additional O atom in a-W$_{39}$Si$_{23}$N$_{38}$, in one cell, at the highest saddle of the easiest endless path, with nearby atoms Si 1.70, Si 1.76, Si 1.83, W 2.42 Å away, without zero-point energy; PBEsol on rescaled r²SCAN geometries (remark: not checked against measurements; a cell of the glass isn't fully settled; the settled glass's own saddles weren't calculated, which makes the barrier unsure; a lower path may have been missed; for H in metallic glasses such barriers are mostly above the measured ones; a learned potential made the glass); E$_a$ per atom for permeation from triplet O$_2$(g) -0.19 eV
additional Br atom in a-Ti$_{37}$Al$_{27}$C$_{36}$, in one cell, at the highest saddle of the easiest endless path, with nearby atoms Ti 2.43, Al 2.45, Al 2.52, Ti 2.77 Å away, without zero-point energy; PBEsol on rescaled r²SCAN geometries (remark: not checked against measurements; the chain of hops may not join up in DFT; for H in metallic glasses such barriers are mostly above the measured ones; a learned potential made the glass); overall activation barrier per atom for permeation from Br$_2$ in the gas phase 2.82 eV
additional H atom in a-Ru$_{80}$P$_{20}$, ZPE-uncorrected, 1.70, 1.72 and 1.82 Å from nearby ruthenium atoms, at the highest TS of one cell's lowest-barrier percolating path; DFT (r2SCAN) (remark: this method missed its lab check on diffusion barriers; for H in metallic glasses such barriers are mostly above the measured ones; a learned potential made the glass); overall activation barrier per atom for permeation from H$_2$ in the gas phase 0.61 eV; activation barrier for diffusion 0.69 eV
additional C atom in a-Ir$_{45}$Ta$_{55}$, in one cell, at the highest saddle of the easiest endless path, with nearby atoms Ir 1.99, Ta 2.07, Ta 2.22, Ta 2.24, Ta 2.45 Å away, without zero-point energy; PBEsol on rescaled r²SCAN geometries (remark: not checked against measurements; for H in metallic glasses such barriers are mostly above the measured ones; a learned potential made the glass); activation energy of permeation per atom, from diamond 0.99 eV; activation barrier for diffusion 1.85 eV
additional H atom in a-Ru$_{37}$Ta$_{37}$N$_{26}$, one simulation cell, top saddle of the lowest-energy percolating diffusion path, with Ru at 1.67 Å, Ta at 1.78 Å and Ta at 1.81 Å, ZPE neglected; PBEsol on rescaled r²SCAN geometries (remark: not checked against measurements; for H in metallic glasses such barriers are mostly above the measured ones; a learned potential made the glass); overall activation barrier per atom for permeation from H$_2$ in the gas phase 0.30 eV; activation barrier for diffusion 0.64 eV
an extra B atom in amorphous Ti35Al15N50, mean over cells, without zero-point energy; DFT (r2SCAN) (remark: not checked against measurements; the glass itself settled at a saddle, which makes this unsure; a cell of the glass isn't fully settled; the settled glass's own saddles weren't calculated, which makes the barrier unsure; for H in metallic glasses such barriers are mostly above the measured ones; a learned potential made the glass); activation energy for B permeation per atom, with respect to α-rhombohedral B 2.53 eV
additional Cl atom in a-TaC, avg. over cells, w/o ZPE; DFT (r2SCAN) (remark: not checked against measurements; an unconverged hop may be higher; leaves out a cell with no converged saddle; for H in metallic glasses such barriers are mostly above the measured ones; a learned potential made the glass); overall activation barrier per atom for permeation from Cl$_2$ in the gas phase 4.21 eV
an extra Cl atom in amorphous Al60Ti40, in one cell, at the highest saddle of the easiest endless path, with nearby atoms Ti 2.26, Al 2.29, Ti 2.33, Ti 2.34 Å away, without zero-point energy; PBEsol on rescaled r²SCAN geometries (remark: not checked against measurements; for H in metallic glasses such barriers are mostly above the measured ones; a learned potential made the glass); overall activation barrier per atom for permeation from Cl$_2$ in the gas phase 1.12 eV
an extra S atom in amorphous W2N, in one cell, at the highest saddle of the easiest endless path, with nearby atoms W 2.29, W 2.35, W 2.38, W 2.40, W 2.40, N 2.48, N 2.59 Å away, without zero-point energy; DFT (r2SCAN) (remark: not checked against measurements; the glass itself settled at a saddle, which makes this unsure; a cell of the glass isn't fully settled; the settled glass's own saddles weren't calculated, which makes the barrier unsure; for H in metallic glasses such barriers are mostly above the measured ones; a learned potential made the glass); E$_a$ per atom for permeation from triplet S$_2$(g) 2.62 eV
additional Ar atom in a-Ti$_{35}$Si$_{22}$N$_{43}$, in one cell, at the highest saddle of the easiest endless path, with nearby atoms Ti 2.49, N 2.51, Ti 2.52, N 2.56, Si 2.56, Si 2.63, N 2.68, N 2.68, N 2.78, Ti 3.00 Å away, without zero-point energy; RPBE on rescaled r²SCAN geometries (remark: not checked against measurements; for H in metallic glasses such barriers are mostly above the measured ones; a learned potential made the glass); activation energy for permeation per atom, referenced to gaseous Ar 7.47 eV
additional S atom in a-Ti$_{42}$Si$_8$N$_{50}$, in one cell, at the highest saddle of the easiest endless path, with nearby atoms N 2.07, Si 2.14, Ti 2.29, Ti 2.55 Å away, without zero-point energy; PBEsol on rescaled r²SCAN geometries (remark: not checked against measurements; a cell of the glass isn't fully settled; the settled glass's own saddles weren't calculated, which makes the barrier unsure; for H in metallic glasses such barriers are mostly above the measured ones; a learned potential made the glass); E$_a$ per atom for permeation from triplet S$_2$(g) -0.11 eV